Ni₅PdGa₂ (Pbam, #55)
functional: DFT (r2SCAN)
Ni-3d N(EF) per eV per Ni atom: 0.64
Pd-4d N(EF) per eV per Pd atom: 0.24
Ga-4s N(EF) per eV per Ga atom: 0.13
Ga-4p N(EF) per eV per Ga atom: 0.15

SrAg5Sn7 (Imm2)
functional: DFT (r2SCAN)
average Bader volume of Sr: 20.6 Å^3
average Bader volume of Ag: 20.7 Å^3
average Bader volume of Sn: 26.8 Å^3

ScZrAs₂ (I4₁/amd, #141)
functional: DFT (r2SCAN)
bulk modulus B: 110 GPa

K4AmP2S8 (Ibam)
functional: r2SCAN+rVV10
Am spin moment magnitude (with SOC): 6.35 μ_B